Calculated properties

yttrium niobium silicide (YNbSi) [P4/nmm, no. 129]; r2SCAN; interband ε2 (0.5 eV): 23; interband ε2 (0.75 eV): 19; interband ε2 (1 eV): 16; interband ε2 (1.25 eV): 18; interband ε2 (1.5 eV): 20; interband ε2 (2 eV): 19
copper neptunium fluoride (CuNpF6) [P-1, no. 2]; HSE06; calculated band gap: 3.67 eV